Simulation summary

Q: What does HSE06 hybrid DFT give for near-interface Ge dangling bond (back bonds: 2 Ge, 1 O) in GeO2 on Ge(001) (0.9 Å into the Ge from interface 1, total charge 0, reaction: among the atoms of Ge-Cl + H2O, a step that breaks Ge-Cl and O-H and forms Ge-O, Ge-Cl, Ge-O and O-H) (remark: one path at one site in one model; may include a change elsewhere in the stack; not checked against measurements)?
A: The energy of the initial state relative to the neutral passivated site alone and H2O in the gas is -0.05 eV and the energy of the final state relative to the neutral passivated site alone and H2O in the gas is -0.16 eV.